Computed values

vitreous SiO<sub>2</sub>, reaction Si-O + HF → Si-F + H-O of one molecule with one Si-O bond, at one 1.62 Å bond picked as typical, with the attacked Si bonded to 4 O, and the leaving O to 2 Si at an angle of 128° to the bond, before the molecule comes; r2SCAN+rVV10 (remark: a learned potential made the glass); net Bader charge of the silicon atom under attack: 3.27 e; Bader charge of the leaving oxygen: -1.63 e
amorphous SiOCN network in which 11% of the atoms are hydrogen (simulation cell Si<sub>40</sub>O<sub>40</sub>N<sub>18</sub>C<sub>10</sub>H<sub>14</sub>), reaction Si-O + H2O → Si-OH + H-O of one molecule with one Si-O bond, at one 1.68 Å bond picked for a low transition state, with the attacked Si bonded to 2 O and 2 C, and the leaving O to 2 Si at an angle of 133° to the bond, with the molecule beside it, before it reacts; r2SCAN+rVV10 (remark: the glass is a bond-switching model); net Bader charge of the silicon atom under attack: 3.03 e; Bader charge of the leaving oxygen: -1.64 e; Bader charge of the molecule-derived O: -1.37 e; net Bader charge on the transferring H: 0.65 e
phosphosilicate glass with one P to eight Si (modelled as Si32P4O74), reaction Si-O + H2 → Si-H + H-O of one molecule with one Si-O bond, at one 1.63 Å bond picked as typical, with the attacked Si bonded to 4 O, and the leaving O to 2 Si at an angle of 130° to the bond, with the molecule beside it, before it reacts; r2SCAN+rVV10 (remark: the glass is a bond-switching model); net Bader charge of the silicon atom under attack: 3.26 e; Bader charge of the leaving oxygen: -1.63 e; net Bader charge on the reacting molecule's attacking H: 0.00 e; net Bader charge on the transferring H: 0.00 e
amorphous Si<sub>42</sub>C<sub>10</sub>O<sub>64</sub> cell representing H-free SiOC with 9 at.% C, reaction Si-O + H2O → Si-OH + H-O of one molecule with one Si-O bond, at one 1.63 Å bond picked as typical, with the attacked Si bonded to 3 O and 1 C, and the leaving O to 2 Si at an angle of 139° to the bond, in the product; r2SCAN+rVV10 (remark: the glass is a bond-switching model; other bonds change too); net Bader charge of the silicon atom under attack: 3.06 e; Bader charge of the leaving oxygen: -1.47 e; Bader charge of the molecule-derived O: -1.56 e; net Bader charge on the transferring H: 0.65 e
amorphous MgSiO3, reaction Si-O + HF → Si-F + H-O of one molecule with one Si-O bond, at one 1.61 Å bond picked as typical, with the attacked Si bonded to 4 O, and the leaving O to 2 Si and 1 Mg at angles of 126° and 130° to the bond, at the transition state; r2SCAN+rVV10 (remark: a learned potential made the glass; other bonds change too; the attacked bond doesn't fully break; a higher saddle may lie on the way); net Bader charge of the silicon atom under attack: 3.23 e; Bader charge of the leaving oxygen: -1.47 e; Bader charge of the molecule-derived F: -0.87 e; net Bader charge on the transferring H: 0.64 e
fluorinated silicate glass (SiOF) containing 7 at.% F (Si<sub>36</sub>F<sub>8</sub>O<sub>68</sub> cell), reaction Si-F + NH3 → Si-NH2 + HF of one molecule with one Si-F bond, at one 1.58 Å bond picked for a low product, with the attacked Si bonded to 1 F and 3 O, and the leaving F to 1 Si, in the product; r2SCAN+rVV10 (remark: the glass is a bond-switching model); net Bader charge of the silicon atom under attack: 3.23 e; Bader charge of the molecule-derived N: -1.66 e
vitreous Si<sub>4</sub>O<sub>5</sub>N<sub>2</sub>, reaction Si-N + NH3 → Si-NH2 + H-N of one molecule with one Si-N bond, at one 1.76 Å bond picked as typical, with the attacked Si bonded to 3 O and 1 N, and the leaving N to 3 Si at angles of 111° and 119° to the bond, with the molecule beside it, before it reacts; r2SCAN+rVV10 (remark: a learned potential made the glass); net Bader charge of the silicon atom under attack: 3.22 e; Bader charge of the leaving nitrogen: -2.31 e; Bader charge of the molecule-derived N: -1.19 e; net Bader charge on the transferring H: 0.42 e
Si<sub>36</sub>N<sub>22</sub>C<sub>28</sub>H<sub>54</sub> model of a-SiCN:H at 39 at% H, reaction Si-N + H2S → Si-SH + H-N of one molecule with one Si-N bond, at one 1.71 Å bond picked for a low transition state, with the attacked Si bonded to 4 N, and the leaving N to 1 H and 2 Si at angles of 112° and 127° to the bond, at the transition state; r2SCAN+rVV10 (remark: the glass is a bond-switching model; the attacked bond doesn't fully break; a higher saddle may lie on the way; the product is barely a minimum); net Bader charge of the silicon atom under attack: 3.00 e; Bader charge of the leaving nitrogen: -1.76 e; Bader charge of the molecule-derived S: -0.56 e; net Bader charge on the transferring H: 0.46 e
hydrogenated amorphous silicon carbide (SiC:H) with 42% H (modelled as Si40C44H60), reaction Si-H + H2 → Si-H + H2 of one molecule with one Si-H bond, at one 1.48 Å bond picked as typical, with the attacked Si bonded to H at 1.48, C at 1.85, C at 1.87 and C at 1.89 Å, and the leaving H to 1 Si, in the product; r2SCAN+rVV10 (remark: the glass is a bond-switching model); net Bader charge of the silicon atom under attack: 2.75 e; net Bader charge on the reacting molecule's attacking H: -0.66 e
vitreous Si<sub>2</sub>N<sub>2</sub>O, reaction Si-O + H2O → Si-OH + H-O of one molecule with one Si-O bond, at one 1.61 Å bond picked as typical, with the attacked Si bonded to 3 O and 1 N, and the leaving O to 2 Si at an angle of 122° to the bond, before the molecule comes; r2SCAN+rVV10 (remark: a learned potential made the glass); net Bader charge of the silicon atom under attack: 3.23 e; Bader charge of the leaving oxygen: -1.64 e
Si<sub>46</sub>N<sub>32</sub>C<sub>26</sub>H<sub>28</sub> model of a-SiCN:H at 21 at% H, reaction Si-H + HF → Si-F + H2 of one molecule with one Si-H bond, at one 1.49 Å bond picked as typical, with the attacked Si bonded to H at 1.49, N at 1.81, C at 1.94 and C at 2.13 Å, and the leaving H to 1 Si, with the molecule beside it, before it reacts; r2SCAN+rVV10 (remark: the glass is a bond-switching model); net Bader charge of the silicon atom under attack: 2.64 e; Bader charge of the leaving hydrogen: -0.67 e; Bader charge of the molecule-derived F: -0.79 e; net Bader charge on the transferring H: 0.62 e
porous low-k organosilicate glass (SiCOH) with two methyl groups per three Si atoms (simulated as Si<sub>27</sub>C<sub>18</sub>O<sub>45</sub>H<sub>54</sub>), reaction Si-O + HBr → Si-Br + H-O of one molecule with one Si-O bond, at one 1.64 Å bond picked for a low transition state, with the attacked Si bonded to 3 O and 1 C, and the leaving O to 2 Si at an angle of 128° to the bond, with the molecule beside it, before it reacts; r2SCAN+rVV10 (remark: the glass is a bond-switching model); net Bader charge of the silicon atom under attack: 3.14 e; Bader charge of the leaving oxygen: -1.64 e; Bader charge of the molecule-derived Br: -0.21 e; net Bader charge on the transferring H: 0.21 e
a-SiO<sub>2</sub> (1 OH per 6 Si, Si<sub>36</sub>O<sub>75</sub>H<sub>6</sub> supercell), reaction Si-OH + H2O → Si-OH + H2O of one molecule with one Si-OH bond, at one 1.61 Å bond picked as typical, with the attacked Si bonded to 4 O, and the leaving O to 1 H and 1 Si at an angle of 127° to the bond, before the molecule comes; r2SCAN+rVV10 (remark: the glass is a bond-switching model); net Bader charge of the silicon atom under attack: 3.26 e; Bader charge of the leaving oxygen: -1.48 e
bridged organosilica glass (SiCOH) with 25% CH<sub>2</sub> and 75% O bridges (simulated as Si<sub>32</sub>C<sub>16</sub>O<sub>48</sub>H<sub>32</sub>), reaction Si-O + HCl → Si-Cl + H-O of one molecule with one Si-O bond, at one 1.62 Å bond picked as typical, with the attacked Si bonded to 4 O, and the leaving O to 2 Si at an angle of 144° to the bond, with the molecule beside it, before it reacts; r2SCAN+rVV10 (remark: the glass is a bond-switching model); net Bader charge of the silicon atom under attack: 3.27 e; Bader charge of the leaving oxygen: -1.64 e; Bader charge of the molecule-derived Cl: -0.36 e; net Bader charge on the transferring H: 0.36 e
hydrogenated silicon nitride glass (SiN:H, H atomic fraction 20%) represented by Si<sub>44</sub>N<sub>62</sub>H<sub>26</sub>, reaction Si-N + HF → Si-F + H-N of one molecule with one Si-N bond, at one 1.78 Å bond picked for a low transition state, with the attacked Si bonded to 4 N, and the leaving N to 1 H and 2 Si at angles of 112° and 133° to the bond, with the molecule beside it, before it reacts; r2SCAN+rVV10 (remark: the glass is a bond-switching model); net Bader charge of the silicon atom under attack: 3.04 e; Bader charge of the leaving nitrogen: -1.96 e; Bader charge of the molecule-derived F: -0.81 e; net Bader charge on the transferring H: 0.72 e
vitreous Si<sub>3</sub>N<sub>4</sub>, reaction Si-N + H2S → Si-SH + H-N of one molecule with one Si-N bond, at one 1.81 Å bond picked as typical, with the attacked Si bonded to 4 N, and the leaving N to 3 Si at angles of 114° and 125° to the bond, in the product; r2SCAN+rVV10 (remark: a learned potential made the glass; other bonds change too); net Bader charge of the silicon atom under attack: 2.92 e; Bader charge of the leaving nitrogen: -1.99 e; Bader charge of the molecule-derived S: -0.94 e; net Bader charge on the transferring H: 0.45 e
vitreous Hf<sub>2</sub>Si<sub>2</sub>O<sub>5</sub>N<sub>2</sub>, reaction Si-O + HF → Si-F + H-O of one molecule with one Si-O bond, at one 1.63 Å bond picked as typical, with the attacked Si bonded to 1 O and 3 N, and the leaving O to 2 Si at an angle of 132° to the bond, before the molecule comes; r2SCAN+rVV10 (remark: a learned potential made the glass); net Bader charge of the silicon atom under attack: 3.12 e; Bader charge of the leaving oxygen: -1.64 e
organosilicate glass (SiCOH) with one methyl group to each Si (modelled as Si22C22O33H66), reaction Si-CH3 + H2 → Si-H + CH4 of one molecule with one Si-CH3 bond, at one 1.85 Å bond picked for a low transition state, with the attacked Si bonded to 2 O and 2 C, and the leaving C to 3 H and 1 Si at angles of 111°, 111° and 113° to the bond, before the molecule comes; r2SCAN+rVV10 (remark: the glass is a bond-switching model); net Bader charge of the silicon atom under attack: 3.04 e; Bader charge of the leaving carbon: -0.73 e
borosilicate glass with four B to 15 Si (modelled as Si30B8O72), reaction Si-O + H2O → Si-OH + H-O of one molecule with one Si-O bond, at one 1.63 Å bond picked as typical, with the attacked Si bonded to 4 O, and the leaving O to 2 Si at an angle of 140° to the bond, before the molecule comes; r2SCAN+rVV10 (remark: the glass is a bond-switching model); net Bader charge of the silicon atom under attack: 3.26 e; Bader charge of the leaving oxygen: -1.64 e
vitreous HfSiO<sub>4</sub>, reaction Si-O + H2 → Si-H + H-O of one molecule with one Si-O bond, at one 1.65 Å bond picked as typical, with the attacked Si bonded to 4 O, and the leaving O to 1 Si and 2 Hf at angles of 95° and 127° to the bond, at the transition state; r2SCAN+rVV10 (remark: a learned potential made the glass; other bonds change too; a higher saddle may lie on the way); net Bader charge of the silicon atom under attack: 3.18 e; Bader charge of the leaving oxygen: -1.30 e; net Bader charge on the reacting molecule's attacking H: -0.38 e; net Bader charge on the transferring H: 0.28 e
hydrogenated amorphous silicon, with 10% H (modelled as H12Si108), reaction Si-H + H2O → Si-OH + H2 of one molecule with one Si-H bond, at one 1.49 Å bond picked as typical, with the attacked Si bonded to H at 1.49, H at 1.49, Si at 2.30 and Si at 2.30 Å, and the leaving H to 1 Si, at the transition state; r2SCAN+rVV10 (remark: a learned potential made the glass); net Bader charge of the silicon atom under attack: 1.69 e; Bader charge of the leaving hydrogen: -0.56 e; Bader charge of the molecule-derived O: -1.38 e; net Bader charge on the transferring H: 0.50 e
amorphous Si<sub>40</sub>O<sub>70</sub> (SiOₓ, x = 1.75), reaction Si-O + NH3 → Si-NH2 + H-O of one molecule with one Si-O bond, at one 1.61 Å bond picked as typical, with the attacked Si bonded to 4 O, and the leaving O to 2 Si at an angle of 142° to the bond, in the product; r2SCAN+rVV10 (remark: the glass is a bond-switching model); net Bader charge of the silicon atom under attack: 3.22 e; Bader charge of the leaving oxygen: -1.49 e; Bader charge of the molecule-derived N: -1.65 e; net Bader charge on the transferring H: 0.67 e
vitreous Al<sub>2</sub>SiO<sub>5</sub>, reaction Si-O + NH3 → Si-NH2 + H-O of one molecule with one Si-O bond, at one 1.6 Å bond picked for a low product, with the attacked Si bonded to 4 O, and the leaving O to 1 Si and 1 Al at an angle of 156° to the bond, before the molecule comes; r2SCAN+rVV10 (remark: a learned potential made the glass); net Bader charge of the silicon atom under attack: 3.24 e; Bader charge of the leaving oxygen: -1.63 e
vitreous Zn<sub>2</sub>SiO<sub>4</sub>, reaction Si-O + HF → Si-F + H-O of one molecule with one Si-O bond, at one 1.64 Å bond picked for a low transition state, with the attacked Si bonded to 4 O, and the leaving O to 1 Si and 2 Zn at angles of 108° and 125° to the bond, before the molecule comes; r2SCAN+rVV10 (remark: a learned potential made the glass); net Bader charge of the silicon atom under attack: 3.22 e; Bader charge of the leaving oxygen: -1.46 e